Simulation summary

rev-vdW-DF2//r²SCAN+rVV10 predicts that the reaction [C2F3O2]* + HfCl4 → Cl* + [C2F3O2]HfCl3* at a full inhibitor layer of CF3COOH (bound by CF3COOH + OH* → C2O2F3* + H2O; 4.2 per nm²) on amorphous HfO$_2$ with 6.7×10¹⁴ OH/cm² (surface cell area 1.19 nm²) (remark: not checked against measurements; from a constrained structure, not a true saddle; one patch of a glass that a learned potential made; the constraint may raise the top) has an apparent activation energy relative to the separated reactants of 0.19 eV. r²SCAN+rVV10 gives EtCOOH adsorbed on bare Ge(100), with buckled dimers (p(2×2)) (molecularly adsorbed at 0.78 per nm²) a q$_{ads}$ (Bader, net) of -0.03 e and an E$_{vac}$(after adsorption) − E$_{vac}$(before adsorption) of -0.75 eV. ωB97M-V//ωB97X-D3(BJ) predicts that gas-phase fragmentation of the TaF$_3$⁻ anion to TaF$_2$⁻ and atomic fluorine (remark: not checked against measurements; a ground state's spin is unsure) has a fragmentation energy at 0 K of 5.88 eV. PBEsol at r²SCAN's lattice predicts that a defect pair of a Ta-for-Hf substitution and interstitial H in Hf1 O4 Zr1 (Pc) (polar orthorhombic phase, alternating Hf and Zr (001) layers, charge state 0, C1 symmetry) has a H-Ta bond distance at the defect site of 1.816 angstrom.